DFT results

Crystal	Symmetry	Case	Functional	Remark	Result
wz-CoO(0001) with 5.7 bridging OH nm⁻², as a model of the native oxide on cobalt	-	reaction Ru(tmm)(CO)3 → C7H5O3Ru* + H* (by C-H scission, and then H2O leaves to the gas, taking the surface's OH with it; Ru(tmm)(CO)3 = tricarbonyl(trimethylenemethane)ruthenium), A = 1.40 nm², P = 10 Pa	transition-state theory on rev-vdW-DF2//r²SCAN+rVV10	this method missed its lab check on sticking probabilities; a lower path may exist; an upper limit; this method nearly closes the oxide's gap; with estimated vibrations	log10 of the site-normalised net rate (s⁻¹) at 150 °C, parallel reactions not considered -7.8; log10 of the site-normalised net rate (s⁻¹) at 250 °C, parallel reactions not considered -5.8; log10 of the site-normalised net rate (s⁻¹) at 350 °C, parallel reactions not considered -4.4; log10 of the site-normalised net rate (s⁻¹) at 450 °C, parallel reactions not considered -3.5
(101) surface of α-cristobalite SiO2 with 4.9 fluorine atoms per square nanometer	-	etch step (*O)3SiF + HF(g) + HF(g) → (*O)2SiF2 + *OH + HF(g) (HF breaking the Si-O back bond, with a second HF as the proton's relay), supercell cross-section 1.63 nm²	r²SCAN+rVV10	-	calculated pre-reaction bandgap of the thin slab with surface states 7.07 eV; calculated band gap of the thin slab at the transition state, including surface states 6.87 eV; calculated electronic gap of the thin product slab (surface states included, no gas-phase products present) 7.03 eV
clean ruthenium (0001) surface	-	ordered monolayer of the thiol C12H26S (R-SH → RS* + ½ H2, R = dodecyl), 4.54 molecules per square nanometre, with 2 in the computational cell	r²SCAN+rVV10 on rev-vdW-DF2 geometries	not checked against measurements	energy change per molecule on reaction of the gas with the uncoated surface (negative if energy is released) -3.33 eV; bare-substrate work function 5.16 eV
gas-phase dissociative electron attachment e⁻ + IrCp(C2H4) → IrCp⁻ + C2H4	-	-	PBE0-D3(BJ)//ωB97X-D3(BJ)	not checked against measurements	thermochemical threshold Eth(0 K) 1.92 eV
fluorine interstitial (F_i) in amorphous Ga-Zn oxide with Ga:Zn = 1:1	-	site where it relaxes to a fluoride ion in the -1 charge state, d(F–Zn) = 1.97, 2.08, 2.25 Å, EF = EC, μ_F = ½E(F2)	HSE	a learned potential made the glass; not checked against measurements; one site in one model	E_form, charge state -1 -3.19 eV
hydroxylated monoclinic HfO2(-111), with 2.3 terminal OH and 2.3 bridging OH per nm²	-	Si atom (bonded to 3 H and N, and to O of the surface) of intact adsorbed SiH3(NiPr2), coverage 0.76 per nm²	HSE06 ΔSCF on r²SCAN+rVV10 geometries	its lab check passed, but had no case like this	Si 2p3/2 XPS peak position on a binding-energy scale zeroed at the adsorbate-free surface's vacuum level and calibrated with one measured line 105.98 eV
gas-phase dissociation SnMeBr2⁻ → SnMeBr⁻ + Br	-	-	ωB97M-V//ωB97X-D3(BJ)	not checked against measurements	dissociation energy (T = 0 K) 3.85 eV
Ge•(Si₂Ge) dangling bond near the relaxed Si0.5Ge0.5(001)/SiO2 boundary	-	0.5 Å into the Si0.5Ge0.5 from interface 2, total charge 0, reaction: Ge• + H2 → Ge-H + H	r²SCAN+rVV10	one path at one site in one model; the released atom ends up bonded, not free; the reactants have a lower arrangement; the same calculation in HSE06 missed its lab check	initial-state energy relative to the isolated neutral dangling bond and gas-phase H2 0.62 eV
β-Si3N4(0001) with 6.0 OH and 6.0 NH per nm²	-	reaction O-H* + MoO2(acac)2 → O-MoO2(acac)* + Hacac (MoO2(acac)2 = bis(acetylacetonato)dioxomolybdenum), 1.50 nm² cell, gas at 10 Pa	transition-state theory on ωB97M-V//r²SCAN+rVV10	r2SCAN+rVV10 missed its lab check on sticking probabilities; the slab has a lower form	Arrhenius Ea of the reaction from the adsorbed state at 250 °C 0.63 eV; log10 k_fwd (k_fwd in s⁻¹, adsorbed reactant) at 250 °C 6.4; log10(k_rev/s⁻¹) at 250 °C 8.8; log10 of the reaction probability per surface collision at 250 °C -0.8
gaseous ZrS	-	name: zirconium monosulfide	r²SCAN-D4//ωB97X-D3(BJ)	not checked against measurements; a ground state's spin is unsure; not a one-electron transition, so may not be a spectrum's first strong band	vertical ionization energy 6.90 eV
ordered Hf0.5Zr0.5O2	Pc	Cu-on-Hf substitution (CuHf), chemically ordered alloy, most stable configuration at every charge state	HSE	the supercell may bias an open shell's anisotropy; not checked against measurements	slope of defect formation energy vs. (001) biaxial tensile strain, charge state -2, Fermi level at VBM 25 meV/%; strain sensitivity of the charged-state formation energy at the VBM, q = -2, uniaxial tensile stress along [100], signed per unit tensile strain 35 meV/%
Ni-doped Σ7 (321)[-111] symmetric tilt grain boundary in bcc W	-	most energetically favourable interstice, solute density of one atom per 0.94 nm²	r²SCAN	this method missed its lab check	impurity segregation energy with respect to the substitutional position in bulk W (negative = attractive) -1.09 eV
the gas-phase reaction B(OtBu)3 → B(OH)(OtBu)2 + Me2C=CH2	-	-	ωB97M-V//PBE0-D3(BJ)	not checked against measurements	enthalpy change of the reaction at 298 K 60.7 kJ/mol; reaction free energy at 298 K and 1 bar 2 kJ/mol; reaction free energy at 500 K and 1 bar -40 kJ/mol; reaction free energy at 700 K and 1 bar -82 kJ/mol
hydrogen interstitial (H_i) in a-InGaZnO4 quenched at a rate of 270 K/ps	-	average over sites, Fermi energy at the conduction band bottom, with respect to ½H2	DD-PBE0	a learned potential made the glass; not checked against measurements	E_form, charge state +1 -0.29 eV; formation energy E_f of the -1 charge state (-1 state restricted to the hydride) 0.47 eV
rhombohedral Sb2Te3	-	Zn-on-Sb substitution (ZnSb)	DD-RSH-CAM + a hydrogenic model with r²SCAN's band mass	an unsure finite-size correction; spin-orbit coupling matters here, and is left out; this method missed its lab check	acceptor ionization energy (0/-1) 0.00 eV; trap depth Ec − Et (0/-1) 0.28 eV
amorphous indium gallium zinc oxide (In:Ga:Zn = 4:1:1 in atomic ratio) with interstitial oxygen	-	at a site where it rests at charge 0 as a peroxide ion, with O bonded to Zn at 2.08 Å, In at 2.16 Å, and O bonded to In at 2.18 Å, In at 2.31 Å, Zn at 2.36 Å, Fermi level at the conduction band minimum, against ½O2	r²SCAN	a learned potential made the glass; not checked against measurements, and a related check on crystals missed; one site in one model	E_form, charge state 0 0.51 eV; E_form, charge state -2 -0.26 eV